Computed values

Calculations on neutral Va_{P} (site 3 of 4) in Ga₃Al₂P₄As [Cm] (30-atom host supercell, chemical potentials taken from the elemental phases) with PET-OMat-S (machine-learned potential) yield a defect formation enthalpy ΔH_f of 3.63 eV.

Calculations on Fe2CoPd [P4/mmm] with GGA-PBEsol yield a density of states N(E) averaged over approximately E_F ± 0.2 eV of 0.727 states/eV per atom, a mean Fermi speed of 3.384 10⁵ m/s, a spin polarization P close to the Fermi level of -59.45 %, a largest local magnetic moment (spin contribution) of 2.796 μB, a G_Hill of 80.33 GPa and a Hill Young's modulus E_H of 211.7 GPa.

Calculations on an In₃GaP₄(112̄0) slab [R3m] (d_slab = 4.1 Å) with GGA-PBEsol yield a surface energy of 0.56 J/m².

Calculations on a fcc ruthenium metal(001) slab (d_slab = 3.8 Å) with GGA-PBE yield a density of states N(E) averaged over approximately E_F ± 0.2 eV of 1.898 states/eV per atom.